dried amorphous SiO2, with strained, exposed Si and 1.4 free OH per nm², reaction Ru(tmm)(CO)3 → Ru(tmm)(CO)2* + CO (Ru(tmm)(CO)3 = tricarbonyl(trimethylenemethane)ruthenium) at a full inhibitor layer of aniline (bound by aniline → C6H6N* + H*; 1.4 per nm²), less one molecule per cell,, 1.45 nm² cell by optB88-vdW//r2SCAN+rVV10 (remark: not checked against measurements; an unconfirmed saddle; one patch of a glass that a learned potential made; the slab has a lower form) => transition-state energy referenced to the reactants at infinite separation 0.91 eV, Ea from the adsorbed state 1.75 eV, ΔETS, inhibited minus uninhibited surface, each at its best site -0.07 eV
low-k organosilicate glass (SiCOH) with a 2:3 CH3:Si ratio (Si27C18O45H54 supercell), reaction Si-O + HF → Si-F + H-O of one molecule with one Si-O bond, mean over 3 typical bonds by rev-vdW-DF2 on r2SCAN+rVV10 geometries (remark: barely checked against measurements; the glass is a bond-switching model; probably about 0.2 eV too low, to judge by coupled cluster on molecules) => ETS (vs. free gas + empty glass) 0.93 eV, activation energy relative to the molecule's lowest-energy state next to the bond 1.06 eV
bare Ru(0001), reaction AlMe2(OiPr) → AlMe(OiPr)* + Me* (AlMe2(OiPr) = isopropoxodimethylaluminium) at a full inhibitor layer of butanethiol (bound by BuSH → C4H9S* + ½ H2; 5.7 per nm²), 1.57 nm² cell by r2SCAN+rVV10 (remark: not checked against measurements; an unconfirmed saddle; the inhibitors move aside, over an unknown barrier) => transition-state energy referenced to the reactants at infinite separation 1.74 eV, Ea from the adsorbed state 2.20 eV
AlN(0001) surface terminated by NH2 on three quarters of the top Al and by NH3 on the remaining quarter, reaction Ru(cymene)(chd) → Ru(cymene)* + chd (Ru(cymene)(chd) = (1,3-cyclohexadiene)(p-cymene)ruthenium), 1.00 nm² cell by rev-vdW-DF2//r2SCAN+rVV10 (remark: r2SCAN+rVV10 missed its lab check on barriers; a lower path may exist; from a constrained structure, not a true saddle; the polar slab has an unscreened field) => transition-state energy referenced to the reactants at infinite separation 2.02 eV
a-Si3N4 with an areal density of 4.3 per nm² for NH2 and 4.3 per nm² for NH, reaction Mo(MeCp)(CO)2(NO) → Mo(MeCp)(CO)(NO)* + CO (Mo(MeCp)(CO)2(NO) = dicarbonyl(methylcyclopentadienyl)(nitrosyl)molybdenum) at a full inhibitor layer of acetic acid (bound by AcOH + NH2* → C2H3O2* + NH3; 4.3 per nm²), less one molecule per cell,, 1.16 nm² cell by r2SCAN+rVV10 (remark: not checked against measurements; its edge-sharing tetrahedra may be unusually reactive; one patch of a glass that a learned potential made; the slab has a lower form) => transition-state energy referenced to the reactants at infinite separation 0.98 eV, Ea from the adsorbed state 1.84 eV, ΔETS, inhibited minus uninhibited surface, each at its best site 0.58 eV, final-state energy with products adsorbed, relative to reactants at infinite separation 0.53 eV, ΔE, separated reactants → separated products 0.68 eV
amorphous fluorinated silicon oxide (SiOF) with 7 at.% fluorine (simulation cell Si36F8O68), reaction Si-F + HF → Si-F + HF of one molecule with one Si-F bond, at one 1.58 Å bond picked as typical, with the attacked Si bonded to F at 1.58, O at 1.60, O at 1.60 and O at 1.61 Å, and the leaving F to 1 Si by r2SCAN+rVV10 (remark: barely checked against measurements; the glass is a bond-switching model; probably about 0.2 eV too low, to judge by coupled cluster on molecules) => ETS (vs. free gas + empty glass) 1.12 eV, activation energy relative to the molecule's lowest-energy state next to the bond 1.56 eV
glassy Y2Si2O7, reaction Si-O + H2O → Si-OH + H-O of one molecule with one Si-O bond, mean over 2 typical bonds by rev-vdW-DF2 on r2SCAN+rVV10 geometries (remark: barely checked against measurements; a learned potential made the glass; probably about 0.2 eV too low, to judge by coupled cluster on molecules; the search is unsure in glasses with a metal; many such bonds gave no path; the molecule may have easier ways to react; at some sites a higher saddle may lie on the way) => ETS (vs. free gas + empty glass) 1.43 eV
clean (110) facet of W, reaction Hf(OtBu)4 → C16H35HfO4* + H* (by C-H scission; Hf(OtBu)4 = tetrakis(tert-butoxo)hafnium) at a full inhibitor layer of acetylacetone (enol) (bound by Hacac → C5H7O2* + ½ H2; 2.7 per nm²), 1.48 nm² cell by optB88-vdW//r2SCAN+rVV10 (remark: not checked against measurements) => transition-state energy referenced to the reactants at infinite separation 1.73 eV, Ea from the adsorbed state 2.85 eV, ΔETS, inhibited minus uninhibited surface, each at its best site 4.08 eV, final-state energy with products adsorbed, relative to reactants at infinite separation 1.52 eV
Si(100)-(2×1), with one H on each dimer atom, etch step Cl(g) → Cl (on its neighbour Si), with none of the surface's bonds parted (the first reaction of Cl• near the Si-Si back bond of (*Si)2SiCl2; once the site has reacted with 1 HCl), 1.18 nm² cell by rev-vdW-DF2//r2SCAN+rVV10 (remark: r2SCAN+rVV10 missed its lab check on barriers; a barrierless path may exist; another bond may react more easily; its electronic state is in doubt; semilocal DFT tends to lower or remove radicals' barriers; the etchant has already bound at the start; the saddle may be that of another motion; without the halogen atom's spin-orbit coupling) => energy of the TS referenced to the separated reactants -1.55 eV
amorphous Al2O3 with 7.2 OH/nm², reaction O-[C3H9Si]* + Mo(MeCp)(CO)2(NO) → O-Mo(CO)2(NO)* + [C3H9Si]MeCp (Mo(MeCp)(CO)2(NO) = dicarbonyl(methylcyclopentadienyl)(nitrosyl)molybdenum) at a full inhibitor layer of (dimethylamino)trimethylsilane (bound by SiMe3(NMe2) + H* → SiC3H9* + C2H7N; 2.7 per nm²), less one molecule per cell,, 1.11 nm² cell by r2SCAN+rVV10 (remark: not checked against measurements; one patch of a glass that a learned potential made; the slab has a lower form) => transition-state energy referenced to the reactants at infinite separation 2.39 eV, Ea from the adsorbed state 3.26 eV, final-state energy with products adsorbed, relative to reactants at infinite separation 1.48 eV, ΔE, separated reactants → separated products 1.95 eV
clean (111) facet of Pt, reaction HfCp2Me2 → Hf(C5H5)Me2* + C5H5* (HfCp2Me2 = bis(cyclopentadienyl)dimethylhafnium), 1.07 nm² cell by optB88-vdW//r2SCAN+rVV10 (remark: r2SCAN+rVV10 missed its lab check on barriers; a higher saddle may lie on the way; its electronic state is in doubt) => transition-state energy referenced to the reactants at infinite separation -1.56 eV
amorphous HfO2 with 6.7 OH per nm², reaction O-H* + MoO2Cl2 → O-MoO2Cl* + HCl at a full inhibitor layer of 3-hexyne (bound by hexyne + H* → C6H11*; 2.5 per nm²), 1.19 nm² cell by optB88-vdW//r2SCAN+rVV10 (remark: not checked against measurements; an unconfirmed saddle; one patch of a glass that a learned potential made) => transition-state energy referenced to the reactants at infinite separation 0.18 eV, Ea from the adsorbed state 0.69 eV, ΔETS, inhibited minus uninhibited surface, each at its best site 1.15 eV
bare TiN(100), reaction Ru(EtCp)(dmpd) → Ru(EtCp)* + dmpd* (Ru(EtCp)(dmpd) = (2,4-dimethylpentadienyl)(ethylcyclopentadienyl)ruthenium) at a full inhibitor layer of butanal (bound by butanal → C4H7O* + ½ H2; 5.6 per nm²), 1.78 nm² cell by r2SCAN+rVV10 (remark: not checked against measurements; a surface atom is drawn up, over an unknown barrier; from a constrained structure, not a true saddle; the inhibitors move aside, over an unknown barrier) => transition-state energy referenced to the reactants at infinite separation 7.09 eV, Ea from the adsorbed state 7.66 eV, ΔETS, inhibited minus uninhibited surface, each at its best site 7.00 eV
glassy Ta2O5, reaction Ta-O + H2O → Ta-OH + H-O of one molecule with one Ta-O bond, at one 1.81 Å bond picked as typical, with the attacked Ta bonded to 5 O, and the leaving O to 2 Ta at an angle of 141° to the bond by PBE0-D3(BJ) on r2SCAN+rVV10 geometries (remark: barely checked against measurements; a learned potential made the glass; probably about 0.2 eV too low, to judge by coupled cluster on molecules; the search is unsure in glasses with a metal; the attacked bond doesn't fully break) => ETS (vs. free gas + empty glass) 1.11 eV
clean (111) facet of Cu, reaction Hf(NMe2)4 → C8H23HfN4* + H* (by C-H scission; Hf(NMe2)4 = tetrakis(dimethylamido)hafnium) at a full inhibitor layer of 3-hexyne (bound by hexyne → C6H9* + ½ H2; 2.7 per nm²), 1.48 nm² cell by rev-vdW-DF2//r2SCAN+rVV10 (remark: not checked against measurements; an unconfirmed saddle; the inhibitors move aside, over an unknown barrier) => transition-state energy referenced to the reactants at infinite separation 0.96 eV, Ea from the adsorbed state 1.51 eV
clean (110) facet of Mo, reaction MoO2Cl2 → MoOCl2* + O* at a full inhibitor layer of thiophene (bound by thiophene → C4H4S*; 2.6 per nm²), 1.54 nm² cell by r2SCAN+rVV10 (remark: not checked against measurements) => transition-state energy referenced to the reactants at infinite separation -1.50 eV, Ea from the adsorbed state 0.79 eV, ΔETS, inhibited minus uninhibited surface, each at its best site 3.66 eV, final-state energy with products adsorbed, relative to reactants at infinite separation -1.53 eV
amorphous SiN:H containing 20 at.% hydrogen (modeled as Si44N62H26), reaction Si-H + NH3 → Si-NH2 + H2 of one molecule with one Si-H bond, at one 1.48 Å bond picked as typical, with the attacked Si bonded to H at 1.48, N at 1.73, N at 1.74 and N at 1.81 Å, and the leaving H to 1 Si by r2SCAN+rVV10 (remark: barely checked against measurements; the glass is a bond-switching model; probably about 0.2 eV too low, to judge by coupled cluster on molecules; includes a lasting rearrangement of the glass) => ETS (vs. free gas + empty glass) 1.78 eV
amorphous BN with sp² bonding, reaction B-N + H2 → B-H + H-N of one molecule with one B-N bond, at one 1.46 Å bond picked as typical, with the attacked B bonded to 3 N, and the leaving N to 3 B at angles of 119° and 129° to the bond by rev-vdW-DF2 on r2SCAN+rVV10 geometries (remark: barely checked against measurements; the glass is a bond-switching model; probably about 0.2 eV too low, to judge by coupled cluster on molecules; the attacked bond doesn't fully break) => ETS (vs. free gas + empty glass) 1.88 eV, activation energy relative to the molecule's lowest-energy state next to the bond 2.06 eV
amorphous TiO2 with 4.1 OH/nm², reaction Ru(tmm)(CO)3 → Ru(tmm)(CO)2* + CO (Ru(tmm)(CO)3 = tricarbonyl(trimethylenemethane)ruthenium) at a full inhibitor layer of pyridine (bound by pyridine + H* → C5H6N*; 1.4 per nm²), less one molecule per cell,, 1.46 nm² cell by optB88-vdW//r2SCAN+rVV10 (remark: not checked against measurements; an unconfirmed saddle; one patch of a glass that a learned potential made) => transition-state energy referenced to the reactants at infinite separation 0.91 eV, Ea from the adsorbed state 1.72 eV, ΔETS, inhibited minus uninhibited surface, each at its best site 0.18 eV
Mo native oxide, modeled as a-MoO3 with 4.1 OH/nm², reaction Hf(NMe2)4 → Hf(NMe2)3* + NMe2* (Hf(NMe2)4 = tetrakis(dimethylamido)hafnium) at a full inhibitor layer of butanethiol (bound by BuSH + OH* → C4H9S* + H2O; 4.1 per nm²), less one molecule per cell,, 1.46 nm² cell by r2SCAN+rVV10 (remark: not checked against measurements; from a constrained structure, not a true saddle; one patch of a glass that a learned potential made) => transition-state energy referenced to the reactants at infinite separation -0.75 eV, Ea from the adsorbed state 0.23 eV, ΔETS, inhibited minus uninhibited surface, each at its best site 0.51 eV